Calculated properties

- La3SnO3 (space group P-1), Se substituting for O (site 3 of 3), 1 in 12: hybrid DFT (HSE06) (remark: doubtful) near-Fermi-level density of states (DOS, window half-width ≈ 0.4 eV) 0.158 states/eV per atom
- intermetallic TiCuAl (space group I4mm), Cu-site Ag (AgCu), 1 in 9: MS-PBEl near-Fermi-level density of states (DOS, window half-width ≈ 0.4 eV) 0.657 states/eV per atom
- titanium trichloride (space group C2/c), neutral Cl-site vacancy (VCl) (site 1 of 3), 32-atom cell: rVV10 near-Fermi-level density of states (DOS, window half-width ≈ 0.4 eV) 0.557 states/eV per atom, spin polarization near E_F 84.06 %, cell spin magnetic moment 9 Bohr magnetons, maximum local spin moment 1.084 Bohr magnetons
- nickel phosphide (Ni₁₂P₅) (space group P-1), neutral native P interstitial (Pᵢ), 34-atom cell: hybrid DFT (HSE06) near-Fermi-level density of states (DOS, window half-width ≈ 0.4 eV) 0.345 states/eV per atom
- intermetallic Hf₂CrMn₃ (space group R-3m): DFT-PBEsol near-Fermi-level density of states (DOS, window half-width ≈ 0.4 eV) 1.018 states/eV per atom, spin polarization near E_F 21.20 %, maximum local spin moment 0.877 Bohr magnetons
- scandium zirconium oxide (Sc₃ZrO) (space group Cm), neutral Sc-site vacancy (VSc) (site 2 of 4), 30-atom cell: hybrid DFT (HSE06) near-Fermi-level density of states (DOS, window half-width ≈ 0.4 eV) 0.695 states/eV per atom
- Ti4Co7Ge6 (space group Im-3m), Ga substituting for Co (6-fold site), 1 in 14: optB88-vdW near-Fermi-level density of states (DOS, window half-width ≈ 0.4 eV) 0.927 states/eV per atom
- intermetallic TaPd (space group P4/nmm), Pd-site Mn (MnPd), 1 in 16: DFT (r2SCAN) near-Fermi-level density of states (DOS, window half-width ≈ 0.4 eV) 0.539 states/eV per atom
- intermetallic IrRh₄ (space group R-3m): DFT (r2SCAN) near-Fermi-level density of states (DOS, window half-width ≈ 0.4 eV) 1.227 states/eV per atom
- intermetallic CaMg₃Bi₃ (space group R-3): hybrid DFT (HSE06) near-Fermi-level density of states (DOS, window half-width ≈ 0.4 eV) 0.440 states/eV per atom
- In₃SbTe₆ (space group P2₁/m), Sb-site Pb (PbSb), 1 in 4: rVV10 near-Fermi-level density of states (DOS, window half-width ≈ 0.4 eV) 0.231 states/eV per atom
- Y3Ag2Si4 (space group C2/m), neutral Si interstitial, 27-atom cell: DFT-PBEsol near-Fermi-level density of states (DOS, window half-width ≈ 0.4 eV) 0.343 states/eV per atom
- MnNi₃Se₂Te₂ (space group Cmm2): hybrid DFT (HSE06) near-Fermi-level density of states (DOS, window half-width ≈ 0.4 eV) 0.419 states/eV per atom
- intermetallic Pt₃Al (space group Pm-3m), Pt-site Si (SiPt), 4.17% Si: LAK near-Fermi-level density of states (DOS, window half-width ≈ 0.4 eV) 0.385 states/eV per atom
- titanium chromium phosphide (TiCr₆P₄) (space group P-6m2), P-site As (AsP) (6-fold site), 25% As: BEEF-vdW near-Fermi-level density of states (DOS, window half-width ≈ 0.4 eV) 0.984 states/eV per atom, spin polarization near E_F 2.62 %, cell spin magnetic moment 0.335 Bohr magnetons, maximum local spin moment 0.709 Bohr magnetons
- α-ferrous sulfate, neutral Fe-on-S antisite (FeS), 36-atom cell: DFT-PBEsol (remark: doubtful: it relaxed to a cell whose proportions differ from the given one's by over 8%) near-Fermi-level density of states (DOS, window half-width ≈ 0.4 eV) 0.354 states/eV per atom, spin polarization near E_F -88.32 %, cell spin magnetic moment 22 Bohr magnetons, maximum local spin moment 3.547 Bohr magnetons